{"compound": "ordered Sc0.75Al0.25N", "space_group": "I4/mmm", "method": "HSE12s", "calculated bandgap energy [eV]": 1.58}
{"compound": "Ba2MnO3", "space_group": "Immm", "system": "in the Sr2MnO3 lattice", "method": "PBEsol+U", "calculated bandgap energy [eV]": 0.00}
{"compound": "CoNiCu4", "space_group": "P4/mmm", "method": "AM05", "calculated bandgap energy [eV]": 0.00}
{"compound": "BeMg3Te4", "space_group": "P-43m", "method": "HSE06", "calculated bandgap energy [eV]": 3.25}